Task: estimate the PET-OMat-S (machine-learned potential) result for the point defect Ge(Sn) (site 3 of 3) in monoclinic BiSn5Mg6 (C2/m) (1-in-10 replacement).
Answer: substitution energy 0.18 eV

Task: estimate the DSH result for monoclinic InSc3Y2N6 (C2).
Answer: computed largest gap near EF 2.020 eV and computed electronic gap between occupied and empty levels 2.020 eV

Q: What does HSE06 give for monoclinic NaC2O2 (P21/c)?
A: The computed largest gap near EF is 4.081 eV and the computed electronic gap between occupied and empty levels is 4.081 eV.

Q: What does r2SCAN give for a film with its surfaces parallel to the (110) planes of In4Ti5 (t ≈ 7 Å, outermost In atoms replaced with Al) (remark: doubtful)?
A: The E_vac − EF is 4.28 eV.

Q: What does r2SCAN+D3(BJ) give for a neutral Pt vacancy (next to 3 Se and 3 Te) in PtSeTe (P-3m1) (36-atom cell)?
A: The DOS near EF (about ±0.4 eV) is 0.340 states/eV per atom.

Q: What does r2SCAN+D3(BJ) give for an atomically thin sheet of monoclinic Pt4S5Te3 (Pm) (N = 2 layers)?
A: The DOS near EF (about ±0.2 eV) is 0.128 states/eV per atom.

Q: What does HSE06 give for Si substituting for Ge (4-fold site) in La2Au4GaGe3 (C222) (1 in 9)?
A: The DOS near EF (about ±0.4 eV) is 0.292 states/eV per atom.

Q: What does LDA give for an atomically thin sheet of monoclinic TiS2 (C2/m) (N = 3 layers)?
A: The E_vac − EF is 6.05 eV.